Calculations on orthorhombic LaYGaSn (space group Amm2, no. 38) with r2SCAN yield a mean Bader basin volume (La) of 25.7 Å³, a mean Bader basin volume (Y) of 19.7 Å³, a mean Bader basin volume (Ga) of 29.8 Å³ and a mean Bader basin volume (Sn) of 37.1 Å³. With r2SCAN+U+rVV10, we obtain for NiTcBr6 (space group P-31m) a mean Bader basin volume (Ni) of 10.8 Å³, a mean Bader basin volume (Tc) of 13.6 Å³ and a mean Bader basin volume (Br) of 33.1 Å³. With r2SCAN, we obtain for cubic CsMoF$_{7}$ (space group Pa$\bar{3}$, no. 205) a mean Bader basin volume (Cs) of 34.8 Å³, a mean Bader basin volume (Mo) of 7.9 Å³ and a mean Bader basin volume (F) of 15.2 Å³. With r2SCAN, we obtain for rhombohedral Mg$_{2}$Co$_{3}$Ni (space group R$\bar{3}$m, no. 166) a mean Bader basin volume (Mg) of 5.6 Å³, a mean Bader basin volume (Co) of 16.8 Å³ and a mean Bader basin volume (Ni) of 17.6 Å³. With r2SCAN, we obtain for rhombohedral Mg$_{4}$CuAg$_{2}$ (space group R$\bar{3}$m, no. 166) a mean Bader basin volume (Mg) of 7.3 Å³, a mean Bader basin volume (Cu) of 24.3 Å³ and a mean Bader basin volume (Ag) of 39.6 Å³. With r2SCAN, we obtain for tetragonal MgGa$_{2}$SiAs$_{4}$ (space group I$\bar{4}$2m, no. 121) a mean Bader basin volume (Mg) of 7.0 Å³, a mean Bader basin volume (Ga) of 17.0 Å³, a mean Bader basin volume (Si) of 13.3 Å³ and a mean Bader basin volume (As) of 32.7 Å³. Calculations on orthorhombic Ca$_{2}$Cu$_{2}$Ge$_{3}$ (space group Cmcm, no. 63) with r2SCAN yield a mean Bader basin volume (Ca) of 13.5 Å³, a mean Bader basin volume (Cu) of 15.9 Å³ and a mean Bader basin volume (Ge) of 24.5 Å³. With r2SCAN, we obtain for rhombohedral AlNb$_{3}$(AsO$_{4}$)$_{6}$ (space group R3, no. 146) a mean Bader basin volume (Al) of 3.2 Å³, a mean Bader basin volume (Nb) of 8.8 Å³, a mean Bader basin volume (As) of 7.7 Å³ and a mean Bader basin volume (O) of 16.5 Å³. With r2SCAN, we obtain for tetragonal BeAl$_{2}$SiN$_{4}$ (space group I$\bar{4}$2m, no. 121) a mean Bader basin volume (Be) of 1.7 Å³, a mean Bader basin volume (Al) of 3.7 Å³, a mean Bader basin volume (Si) of 3.2 Å³ and a mean Bader basin volume (N) of 15.7 Å³. With r2SCAN, we obtain for monoclinic Sc$_{2}$Zr$_{4}$C$_{3}$S$_{3}$ (space group C2/c, no. 15) a mean Bader basin volume (Sc) of 9.8 Å³, a mean Bader basin volume (Zr) of 12.7 Å³, a mean Bader basin volume (C) of 16.1 Å³ and a mean Bader basin volume (S) of 22.1 Å³. With r2SCAN, we obtain for orthorhombic TaPt$_{6}$Cu$_{5}$ (space group Cmmm, no. 65) a mean Bader basin volume (Ta) of 11.4 Å³, a mean Bader basin volume (Pt) of 17.3 Å³ and a mean Bader basin volume (Cu) of 10.4 Å³. Calculations on BaZn3F9 (space group P6/mmm) with r2SCAN yield a mean Bader basin volume (Ba) of 27.4 Å³, a mean Bader basin volume (Zn) of 8.0 Å³ and a mean Bader basin volume (F) of 14.1 Å³. Calculations on monoclinic CsH$_{3}$Se$_{2}$O$_{8}$ (space group P2$_{1}$/c, no. 14) with r2SCAN yield a mean Bader basin volume (Cs) of 36.9 Å³, a mean Bader basin volume (H) of 1.4 Å³, a mean Bader basin volume (Se) of 8.8 Å³ and a mean Bader basin volume (O) of 18.5 Å³. Calculations on orthorhombic YAg$_{3}$Ga (space group Pmmn, no. 59) with r2SCAN yield a mean Bader basin volume (Y) of 16.1 Å³, a mean Bader basin volume (Ag) of 21.3 Å³ and a mean Bader basin volume (Ga) of 17.9 Å³. Calculations on monoclinic Pd$_{2}$Pt$_{3}$Ge$_{2}$ (space group C2/m, no. 12) with r2SCAN yield a mean Bader basin volume (Pd) of 16.1 Å³, a mean Bader basin volume (Pt) of 17.8 Å³ and a mean Bader basin volume (Ge) of 11.7 Å³. Calculations on trigonal AgMnSbCl$_{6}$ (space group P$\bar{3}$1c, no. 163) with r2SCAN+U+rVV10 yield a mean Bader basin volume (Ag) of 19.6 Å³, a mean Bader basin volume (Mn) of 11.2 Å³, a mean Bader basin volume (Sb) of 18.6 Å³ and a mean Bader basin volume (Cl) of 28.9 Å³. Calculations on monoclinic CsNaLaCl$_{5}$ (space group C2/c, no. 15) with r2SCAN+rVV10 yield a mean Bader basin volume (Cs) of 39.8 Å³, a mean Bader basin volume (Na) of 10.4 Å³, a mean Bader basin volume (La) of 20.8 Å³ and a mean Bader basin volume (Cl) of 38.4 Å³. With r2SCAN+rVV10, we obtain for KBiCdBr6 (space group P-31c) a mean Bader basin volume (K) of 22.1 Å³, a mean Bader basin volume (Bi) of 22.1 Å³, a mean Bader basin volume (Cd) of 17.0 Å³ and a mean Bader basin volume (Br) of 41.1 Å³. With r2SCAN, we obtain for tetragonal LaAgAl$_{6}$ (space group P4/mmm, no. 123) a mean Bader basin volume (La) of 24.0 Å³, a mean Bader basin volume (Ag) of 29.7 Å³ and a mean Bader basin volume (Al) of 17.6 Å³. Calculations on rhombohedral Rb$_{6}$NbI$_{12}$ (space group R$\bar{3}$, no. 148) with r2SCAN+rVV10 yield a mean Bader basin volume (Rb) of 29.8 Å³, a mean Bader basin volume (Nb) of 14.3 Å³ and a mean Bader basin volume (I) of 55.3 Å³. Calculations on tetragonal K$_{2}$GeI$_{2}$Cl$_{2}$ (space group I4/mmm, no. 139) with r2SCAN+rVV10 yield a mean Bader basin volume (K) of 22.8 Å³, a mean Bader basin volume (Ge) of 16.2 Å³, a mean Bader basin volume (I) of 56.7 Å³ and a mean Bader basin volume (Cl) of 29.9 Å³. Calculations on tetragonal La$_{2}$PdSn$_{8}$ (space group P4/mmm, no. 123) with r2SCAN yield a mean Bader basin volume (La) of 22.9 Å³, a mean Bader basin volume (Pd) of 20.6 Å³ and a mean Bader basin volume (Sn) of 28.0 Å³. Calculations on tetragonal Y$_{2}$PdZn$_{7}$ (space group P$\bar{4}$m2, no. 115) with r2SCAN yield a mean Bader basin volume (Y) of 16.6 Å³, a mean Bader basin volume (Pd) of 21.9 Å³ and a mean Bader basin volume (Zn) of 17.4 Å³. Calculations on triclinic C$_{18}$H$_{17}$F$_{3}$N$_{2}$ (space group P$\bar{1}$, no. 2) with r2SCAN+rVV10 yield a mean Bader basin volume (C) of 10.4 Å³, a mean Bader basin volume (H) of 6.6 Å³, a mean Bader basin volume (N) of 11.9 Å³ and a mean Bader basin volume (F) of 15.3 Å³.